Q: What does LAK give for delta-AuSn [P6<sub>3</sub>/mmc, no. 194]?
A: The density of electronic states g(E) within roughly 0.2 eV on either side of the Fermi level is 0.330 states/eV per atom and the Fermi-surface average of v<sub>F</sub> is 11.97 10⁵ m/s.

Task: estimate the HISS result for Sr<sub>2</sub>FeAuP<sub>2</sub> [P-6m2, no. 187] (remark: not the ground state).
Answer: max. atomic spin moment m<sub>s</sub> 3.247 Bohr magnetons

Q: What does HSE give for KCl2F [P4/mmm] (on the lattice of RbCl2F)?
A: The theoretical lowest direct band-gap energy E<sub>dir</sub> is 3.959 eV.

Q: What does HSE give for vanadium(II) selenide (VSe) [P6<sub>3</sub>/mmc, no. 194] (+2% uniaxial strain along [0001]) (remark: not the ground state)?
A: The magnetic moment per atom is 1.5 μB/atom.

Q: What does r²SCAN give for TiNiAl<sub>2</sub> [P4/mmm, no. 123]?
A: The density of electronic states g(E) within roughly 0.2 eV on either side of the Fermi level is 0.455 states/eV per atom, the Fermi-surface average of v<sub>F</sub> is 4.170 10⁵ m/s, the isotropically averaged Drude plasma energy is 4.316 eV, the bare in-plane plasma frequency ω<sub>p</sub>,ab is 4.165 eV, the Drude ħω_p (c-axis component) is 4.605 eV and the product of resistivity and electron mean free path, averaged over directions is 13.39 10⁻¹⁶ Ω m².

Q: What does SevenNet-l3i5 (machine-learned potential) give for ordered Ba<sub>1.5</sub>Sr<sub>0.5</sub>AuO<sub>2</sub>Br [Cm, no. 8]?
A: The lowest optical-branch frequency at the BZ center (negative for an imaginary mode) is 35.82 cm⁻¹.

Task: estimate the MACE-MPA-0+D3(BJ) (machine-learned potential) result for ordered In<sub>0.8</sub>Al<sub>0.2</sub>Sb [I-4m2, no. 119].
Answer: K<sub>0</sub> 47 GPa

Task: estimate the GGA-PBEsol result for Nb<sub>4</sub>V<sub>3</sub>WAl<sub>4</sub> [P2/m, no. 10].
Answer: enthalpy of formation -0.2 eV per atom